With PBEsol ΔSCF on HSE06 geometries, we obtain for an Al atom (bonded to 4 O at 1.73 to 1.78 Å; 2.2 Å from the defect's centre; 2.9 Å into the amorphous Al2O3 from the interface) at an O vacancy (charge +2; 1.0 Å into the amorphous Al2O3 from the interface) in a stack of amorphous Al2O3 on β-Ga2O3(-201) (remark: atoms' shifts narrowly missed their lab check; one small model of the interface; the glass has partly ordered; the frozen core made Al's shifts 12% off in test molecules) an Al 2p core-level shift (CLS) referenced to the same atom in the defect-free cell of 1.04 eV, an Al 2p initial-state shift referenced to the same atom without the defect of 0.94 eV and a screening part of the defect-induced Al 2p core-level shift (same atom, with vs. without the defect) of 0.10 eV.

Calculations on a Ga atom (bonded to 4 O; 2.61 Å from the defect) at interstitial H (charge -1; as a hydroxyl; nearest metals Zn at 2.3 Å, Zn at 2.4 Å, Ga at 2.5 Å, Ga at 2.6 Å and Zn at 2.7 Å) in amorphous In-Ga-Zn oxide (In:Ga:Zn = 2:3:1) with HSE06 on r²SCAN geometries (remark: such values missed their lab check; a learned potential made the glass; metals trap two of the electrons, and in HSE06 such forms are almost never as stable as charge +1; the sign means little, as η is near 1) yield a ⁷¹Ga quadrupole coupling constant (C_Q) of 6.1 MHz.

With LDA on PBEsol geometries, we obtain for structurally amorphous Ni₄₅Al₃₀O₂₅ (melt-quenched, ferromagnetic initial moments) (remark: its elements have begun to separate, so it may depend on the cell's size; a learned potential made the glass) an electronic DOS N(εF) per atom of 0.62 states/(eV atom).

Calculations on a Be–As defect pair (Be_Si–As_Si) in 4H-SiC (ground-state configuration in each charge state) with HSE06 (remark: not checked against measurements) yield an E_f(strained) − E_f(unstrained) for q = -1 at EF = E_VBM, hydrostatic ΔV/V0 = -1.5% of 16 meV, an E_f(strained) − E_f(unstrained) for q = -1 at EF = E_VBM, hydrostatic ΔV/V0 = +1.5% of -20 meV, an E_form(ε_biax = -2%) − E_form(ε_biax = 0), (001) plane, q = -1, EF = EV of -57 meV, an E_form(ε_biax = +2%) − E_form(ε_biax = 0), (001) plane, q = -1, EF = EV of -157 meV, a strain-induced shift in formation energy for the lowest-energy defect orientation, uniaxial stress along [100], -1% strain, q = -1, EF = E_VBM of -61 meV and a strain-induced shift in formation energy for the lowest-energy defect orientation, uniaxial stress along [100], +1% strain, q = -1, EF = E_VBM of -47 meV.

With binary-encounter-Bethe (BEB) theory on G0W0 levels//ωB97X-D3(BJ), we obtain for gaseous Sb(SiMe3) (name: (trimethylsilyl)antimony) (remark: not checked against measurements) a kiz (Maxwellian, Te = 2 eV) of 1.2e-15 m³/s, a kiz (Maxwellian, Te = 3 eV) of 7.2e-15 m³/s, a kiz (Maxwellian, Te = 5 eV) of 3.7e-14 m³/s and a kiz (Maxwellian, Te = 10 eV) of 1.6e-13 m³/s.

Calculations on P21/c Hf₀.₇₅Zr₀.₂₅O₂ with 6.25% of the cations replaced by Gd, charge-balanced by O vacancies at 1.56% site concentration (stress-free, Hf₂₃Zr₇Gd₂O₆₃ SQS supercell, one configuration) with GGA-PBEsol (remark: not checked against measurements) yield an energy difference from the polar Pca2_1 phase, E − E(Pca2_1) of -46.1 meV per formula unit.

Calculations on the surface reaction PH₂_ads → PH_ads + H_ads on CoSi₂(110), Co/Si termination with harmonic transition-state theory on r²SCAN+rVV10//rev-vdW-DF2 (remark: the same calculation in rev-vdW-DF2 missed its lab check on barriers) yield a log10 of the forward rate coefficient in s⁻¹ at 200 °C of 9.5, a log10 of the forward rate coefficient in s⁻¹ at 300 °C of 10.2, a log10 of the forward rate coefficient in s⁻¹ at 400 °C of 10.7 and a log10 of the reverse rate constant in s⁻¹ at 300 °C, per site at unit coverages of 8.6.

Calculations on the reaction Zr(acnac)2* + F* + Hacnac(g) → Zr(acnac)3* + HF(g) (acnac = 4-iminopent-2-en-2-olate) at a top Zr atom (originally bonded to 6 F; already out on the surface, 6.4 Å from its lattice site) on fluorinated m-ZrO₂(1̄11), F areal density 18.0 × 10¹⁴ cm⁻² (with surface reconstruction, 1.33 nm² surface cell) with RPBE//r²SCAN+rVV10 (remark: not checked against measurements; crowded by its periodic images; includes a rearrangement of the surface; the last uptake includes an O atom's return to its site; the surface has many rebuilt forms, and lower ones may exist; the surface is metastable, as it has a lower form) yield a reaction energy of ligand uptake of 1.91 eV.

With r²SCAN on HSE06 geometries, we obtain for an Os-for-Ti substitution (Os_Ti) in antiferrodistortive TiSrO₃ (charge +1, spin 3/2, about C1 symmetry, nucleus: Os with 6 O at 1.93 to 1.96 Å, part of the defect and with the most spin) (remark: transition-metal guests' couplings missed their lab check; some of the distortion may be the host's own; the orbital term is left out, and may be large; the isotropic part lacks core polarization; in a test radical the isotropic part was over 25% off the all-electron value) a ¹⁸⁹Os anisotropic hyperfine parameter b (A∥ = a + 2b) of 0.13 MHz.

With HSE06, we obtain for Re on Al's site in rhombohedral LaAlO3 [R-3c] a nearest-neighbour Re–O distance, charge state +4 of 1.85 Å, an off-center displacement of Re (charge state +4) of 0.00 Å, a nearest-neighbour Re–O distance, charge state +3 of 1.85 Å, an off-center displacement of Re (charge state +3) of 0.00 Å, a nearest-neighbour Re–O distance, charge state +2 of 1.91 Å and an off-center displacement of Re (charge state +2) of 0.00 Å.

With r²SCAN+rVV10, we obtain for an O atom (in Cl2MoO2; bonded to Mo) of reacted MoO2Cl2 (turned into BrCl2MoO2 (with Br from the slab, on Si)) on Si(100)-(2×1), with one Br on each dimer atom (coverage 0.85 per nm²) (remark: other products may be lower) an internuclear distance of the oxygen-molybdenum bond of 1.65 Å and a z coordinate relative to the highest non-hydrogen atom of the slab without adsorbate of 1.3 Å.

With PBE0-D3(BJ) on r²SCAN+rVV10 geometries, we obtain for the reaction Si-O + NH3 → Si-NH2 + H-O of one molecule with one Si-O bond in Y₂Si₂O₇ in non-crystalline form (at one 1.61 Å bond of the attacked SiO4 unit, selected for low transition-state energy, the leaving O bound to 1 Si and 2 Y at 88° and 141° from the bond) (remark: the same calculation in r2SCAN+rVV10 missed its lab check on reaction energies; a learned potential made the glass; other bonds change too; the search is unsure in glasses with a metal; the attacked bond doesn't fully break) a net reaction energy E_rxn (reference: molecule in vacuum and empty glass matrix, negative values favorable) of 0.00 eV.

Calculations on the band of the C-C stretch of CH bonded to two C and Ru (the lower in wavenumber of 2 such; one mode per cell) at the reacting site after the step RuCp2 → Ru(C5H5)* + C5H5* on uncovered (110) face of molybdenum (1.1 nm² surface cell) with r²SCAN+rVV10 (remark: such values missed their lab check in r2SCAN+rVV10; the product may have lower forms) yield a harmonic wavenumber of 1131 cm⁻¹ and a harmonic frequency ω of the deuterated analog (D for H) of 1073 cm⁻¹.

With LAK on r²SCAN geometries, we obtain for a Ga atom (bonded to 6 O; 3.82 Å from the defect) at an O vacancy holding two H (charge +2; as one H on metal and a hydroxyl; the missing O was bonded to 1 In, 1 Ga and 1 Zn; nearest metals Ga at 2.0 Å, In at 2.2 Å, Zn at 2.2 Å, Ga at 3.2 Å and Ga at 3.8 Å) in a-InGaZnO (In:Ga:Zn = 1:4:1) (remark: such values missed their lab check; a learned potential made the glass) a ⁷¹Ga quadrupole coupling constant (C_Q) of -19.0 MHz.

Calculations on a B interstitial (Bᵢ) in rhombohedral MoS₂ with HSE06 (remark: a lower state may be missing; a charge may not be stable; this method missed its lab check) yield a lowest thermodynamically stable charge state of -2 e.

Calculations on an In atom (bonded to 5 O; 3.41 Å from the defect) at an O vacancy holding one H (charge +1; as H on metal; the missing O was bonded to 1 In and 2 Zn; nearest metals Zn at 1.9 Å, In at 1.9 Å, Zn at 2.4 Å, In at 3.4 Å and In at 3.5 Å) in amorphous In-Zn oxide (In:Zn = 2:1) with HSE06 on r²SCAN geometries (remark: such values missed their lab check, which had only other elements; a learned potential made the glass) yield a ¹¹⁵In nuclear quadrupole coupling constant (C_Q) of 173 MHz.